rev-vdW-DF2 run on CH3CH(C)NCHC adsorbed on Ni(111) (remark: this method missed its lab check) finished: formation energy relative to CH4(g), NH3(g) and H2(g) = 5.73 eV
r²SCAN+rVV10 run on coherent epitaxial Mg layer on clean c-TaN(100), 2 atomic layers (remark: a soft, vacancy-free slab, unlike the real crystal; the slab's layers can slide, which moves energies by 0.2 eV) finished: work function Φ = 3.72 eV, d_min(first layer–N_sub) = 2.17 Å, layer-resolved Hirshfeld spin moment per atom of the top layer, absolute value = 0.00 μ_B
r²SCAN ΔSCF on r²SCAN+rVV10 geometries run on dried amorphous SiO2 surface with strained, exposed Si and a free OH density of 1.4 nm⁻², C atom (in C2F3O2; bonded to 3 F and C) of reacted CF3COOH (split into C2F3O2 (on Si) and H (on O)), adsorbate coverage of 0.69 per nm² (remark: its lab check passed, but had no case like this; one small patch, and a learned potential made the glass; the surface is metastable, as it has a lower form; other products may be lower) finished: C 1s core-electron binding energy (CEBE) from the adsorbate-free substrate's vacuum level on a scale anchored to one measured line = 298.61 eV
r²SCAN with HSE06 band edges run on α-Ga2O3, As interstitial (remark: a lower state may be missing; the guest may have taken a host atom's site; an unsure finite-size correction; the host's gap may be too narrow) finished: transition level (5+/3+) above E_v = 2.15 eV, transition level (5+/3+) below E_c = 2.49 eV
detailed balance with unit sticking on optB88-vdW//rev-vdW-DF2 run on Al(CH3CH(CH2)CH3)2(CH3) adsorbed on Al-terminated Al3Ti(110) (remark: the same calculation in rev-vdW-DF2 missed its lab check on binding energies; some starts fell apart, so it may be short-lived) finished: lg(k_des/s⁻¹) at T = 200 °C = 8.3, lg(k_des/s⁻¹) at T = 300 °C = 10.2, lg(k_des/s⁻¹) at T = 400 °C = 11.5
ωB97M-V/SMD//B3LYP-D4 run on reaction of H3O⁺(aq) with the GeO2 model cluster GeCl3-OGeH3 that hydrolyzes the Ge–O bond, 3 added explicit waters, c(etchant) = 1 mol/L, along the associative path (remark: this method missed its lab check) finished: ΔG of the product complex vs. separated reactants (25 °C) = 42.0 kJ/mol
transition-state theory on rev-vdW-DF2//r²SCAN+rVV10 run on β-Si3N4(0001) slab carrying 6.0 OH and 6.0 NH surface groups per nm², reaction O-H* + MoCl5 → O-MoCl4* + HCl at a full inhibitor layer of (dimethylamino)trimethylsilane (bound by SiMe3(NMe2) + H* → SiC3H9* + C2H7N; 2.0 per nm²), less one molecule per cell,, 1.50 nm² slab cell, gas phase at 10 Pa (remark: not checked against measurements; from a constrained structure, not a true saddle; the slab has a lower form; with estimated vibrations) finished: E_a(from adsorbed state, 400 °C) in the Arrhenius rate law = 1.11 eV, log10 k_fwd (k_fwd in s⁻¹, adsorbed reactant) at 400 °C = 4.9, log10 of the backward rate constant (s⁻¹) at 400 °C = 7.8, log10 of the reaction probability at 400 °C = -4.1
RPBE//rev-vdW-DF2 run on the reaction AlCl* + H* → Al* + HCl* on Al-terminated Al3Ta(110) (remark: this method puts whole depositions too far uphill) finished: reaction energy for separately adsorbed reactants and products = 0.88 eV
one-shot HSE06 on r²SCAN+rVV10 orbitals and geometries run on m-Hf0.5Zr0.5O2 (-111) slab in vacuum (P21/c, 6 cation layers), Hf and Zr in alternate planes, bare, doped with 1 Sr for Hf and 1 O vacancy per 44 Å² cell, dopants in the second cation layer (remark: not checked against measurements; includes a move of the O vacancy to the surface) finished: solution energy relative to rock-salt SrO and monoclinic HfO2 = 0.867 eV per Sr
DFT-r2SCAN run on Mo2C (Pbcn, No. 60), W at the Mo position, element-rich limits at μ_i = μ_i(pure element) or where a vacancy formation energy reaches zero, other compounds neglected (remark: not checked against measurements) finished: W impurity formation energy in the Mo-rich limit, referenced to bulk W = 0.14 eV, W impurity formation energy in the C-rich limit, referenced to bulk W = -0.11 eV
r²SCAN+rVV10 run on single Co atom on a suspended 1T-PtSe2 monolayer containing a single Pt vacancy, adsorbed from below (remark: this method missed its lab check) finished: out-of-plane position relative to the sheet center plane = 0.21 Å
rev-vdW-DF2 run on the reaction Ru(cymene)(tmm)(g) + 4 CH3CH(CH3)OH(g) → Ru(s) + 4 CH3C(CH3)O(g) + 7 C2H4(g), cymene: p-cymene, tmm: trimethylenemethane (remark: this method missed its lab check, putting depositions too far uphill) finished: reaction energy without zero-point or thermal corrections = 5.05 eV, free energy of reaction, ΔG_r, at 200 °C and a partial pressure of 1 bar for each gas = -0.77 eV, free energy of reaction, ΔG_r, at 300 °C and a partial pressure of 1 bar for each gas = -1.84 eV, free energy of reaction, ΔG_r, at 400 °C and a partial pressure of 1 bar for each gas = -2.89 eV
transition-state theory on optB88-vdW//r²SCAN+rVV10 run on bare Pt(111), reaction [C4H9S]* + Hf(NMe2)4 → NMe2* + [C4H9S]Hf(NMe2)3 (Hf(NMe2)4 = tetrakis(dimethylamido)hafnium) at a full inhibitor layer of butanethiol (bound by BuSH → C4H9S* + ½ H2; 5.4 per nm²), 1.67 nm² cell, gas at 10 Pa (remark: not checked against measurements; a surface atom is drawn up, over an unknown barrier; an inhibitor lifts off the surface, over an unknown barrier; from a constrained structure, not a true saddle; with estimated vibrations) finished: log10 k_fwd (k_fwd in s⁻¹, adsorbed reactant) at 250 °C = -23.1
harmonic transition-state theory on rev-vdW-DF2 run on the reaction SiO* → O* + Si* on Si-terminated tetragonal MoSi2(112) (remark: this method missed its lab check on barriers; the surface itself rearranges) finished: log10(k_f/s⁻¹) at 200 °C = 3.8, log10(k_f/s⁻¹) at 300 °C = 5.3, log10(k_f/s⁻¹) at 400 °C = 6.4
rev-vdW-DF2 run on substitutional S at the Ru site 4.3 Å below the Al-terminated RuAl(100) surface finished: height of the sulfur atom over the uppermost atoms of the pristine surface = -4.65 Å, off-site displacement of S = 0.56 Å, d_min(S–Al) = 2.32 Å, d_min(S–Ru) = 2.54 Å, QTAIM charge of S = -1.15 e, maximum atomic displacement d_max in the host = 0.29 Å
optB88-vdW//rev-vdW-DF2 run on the reaction AlClF2* → AlClF* + F* on Al/Rh-terminated RhAl(110) (remark: this method puts whole depositions too far uphill) finished: reaction energy for separately adsorbed reactants and products = 0.51 eV